## MgV2O4 (space group Imma), applied [100]–[001] shear of +1.5%
PBE results
net magnetic moment: 0.57 μB/atom